First-principles data

| compound | system | theory | remark | Arrhenius activation energy referenced to the adsorbed state at 250 °C [eV] | log10(k/s⁻¹) from the adsorbed state at 250 °C | decadic logarithm of the reaction probability per incident molecule at 250 °C |
|---|---|---|---|---|---|---|
| (111)-oriented TiN terminated by a full monolayer of NH instead of the next plane of nitrogen | reaction Ru(tmm)(CO)3 → Ru(tmm)(CO)2* + CO (Ru(tmm)(CO)3 = tricarbonyl(trimethylenemethane)ruthenium), 0.93 nm² cell, gas at 10 Pa | transition-state theory on optB88-vdW//r2SCAN+rVV10 | r2SCAN+rVV10 missed its lab check on sticking probabilities | 1.52 | -0.5 | -12.9 |